Task: estimate the PET-OMAD-S (machine-learned potential) result for hcp Re (P63/mmc) (+2.4% biaxial strain in the (0001) plane, other dimensions held).
Answer: E_strain 40.26 meV/atom and average in-plane stress (tensile positive) 17.13 GPa

Q: What does MACE-MPA-0 (machine-learned potential) give for chalcopyrite-type LiPN2 (uniaxially strained by +1% along [100])?
A: The E_strain is 0.537 meV/atom and the uniaxial stress (tension positive) is 1.825 GPa.

Task: estimate the HSE06 result for AlB3N4 (P-43m).
Answer: calculated E_gap 4.94 eV

Task: estimate the PBEsol result for wurtzite BeSe.
Answer: mass per unit volume 4.342 g/cc, mean distance to the closest neighbouring atom 2.217 angstrom, length of lattice vector a 3.611 angstrom, lattice parameter c 5.958 angstrom and average distance from the Se site to its 4 nearest neighbors 2.219 angstrom
Measurements on BeSe (sphalerite, F-43m) find a density of 4.315 g/cm³.